Q: What does r²SCAN+SOC give for the (010) face of TiPt2 (Immm, orthorhombic) (5.7 Å film)?
A: The work function is 4.47 eV.

Task: estimate the LDA result for the (11-20) face of Sc4SnBiN2 (P-6m2, hexagonal) (6.6 Å film).
Answer: work function 3.51 eV

Task: estimate the r²SCAN+rVV10 result for the (110) surface of CaZn (Pm-3m) (15.3 Å film).
Answer: work function 3.18 eV

Q: What does vdW-DF give for a (110) slab of CaLaCuGa (about 10 Å thick, with Ba for the outermost Ca)?
A: The work function is 1.23 eV.

Task: estimate the r²SCAN+SOC result for the (101) face of AuAgIn4 (P4/mmm, tetragonal) (3.8 Å film) (remark: doubtful).
Answer: work function 4.01 eV

Q: What does r²SCAN give for the (100) face of Ba2IrO4 (I4/mmm, tetragonal) (4.0 Å film)?
A: The work function is 2.61 eV.

Task: estimate the r²SCAN+SOC result for the (11-20) face of HfTaNb (P3m1, trigonal) (4.7 Å film).
Answer: work function 4.40 eV

Task: estimate the r²SCAN+SOC result for the (110) face of Ti2MoAu (P4/mmm, tetragonal) (9.1 Å film).
Answer: work function 4.38 eV

Task: estimate the r²SCAN+SOC result for the (100) face of Zr3W3N4 (C2, monoclinic) (15.7 Å film).
Answer: work function 3.32 eV

Q: What does vdW-DF give for the (100) surface of Co6Pd (I4/mmm) (3.8 Å film)?
A: The work function is 4.10 eV.

Q: What does HSE06 give for the (11-20) face of B3P2As (P3m1, trigonal) (4.9 Å film)?
A: The work function is 6.09 eV.

Task: estimate the LDA result for the (110) face of titanium monoboride (Pnma, orthorhombic) (8.1 Å film).
Answer: work function 4.14 eV

Q: What does BLYP give for a (10-10) slab of Hf2Mn3Fe (about 12 Å thick (on the ordered crystal's own axes))?
A: The work function is 2.99 eV.

Q: What does TASK give for the (0001) face of Ni2Sn3 (P6_3/mmc, hexagonal) (6.2 Å film) (remark: doubtful)?
A: The work function is 3.64 eV.

Q: What does TM give for the (10-10) surface of MgHfAs2 (R-3m) (6.6 Å film)?
A: The work function is 4.74 eV.

Q: What does r²SCAN give for the (010) surface of MoNiB2 (P21/m) (7.6 Å film)?
A: The work function is 4.93 eV.

Q: What does r²SCAN+SOC give for the (100) face of BaSr2Zn4 (Immm, orthorhombic) (11.0 Å film)?
A: The work function is 2.89 eV.

Task: estimate the HISS result for the (110) surface of Ca3Y (P4/nmm) (8.0 Å film).
Answer: work function 2.71 eV

Task: estimate the r²SCAN result for the (110) surface of YAl (Pm-3m) (5.0 Å film).
Answer: work function 3.13 eV

Q: What does BEEF-vdW give for the (11-20) face of Ti4BiN2S (P-6m2, hexagonal) (4.8 Å film)?
A: The work function is 4.01 eV.

Q: What does r²SCAN+SOC give for the (10-10) face of NbTi2C3 (P-3m1, trigonal) (8.0 Å film)?
A: The work function is 4.00 eV.

Task: estimate the HSE12s+SOC result for a (10-10) film of Y3PtIn3Sn2 (about 13 Å thick (on the ordered crystal's own axes), with Pb for the outermost Sn).
Answer: work function 3.46 eV

Task: estimate the r²SCAN+rVV10 result for the (101) face of Zr4CoPd (P4/mcc, tetragonal) (4.1 Å film).
Answer: work function 3.61 eV

Task: estimate the PBEsol result for the (001) face of FeCoNi3 (Cmcm, orthorhombic) (6.9 Å film).
Answer: work function 4.82 eV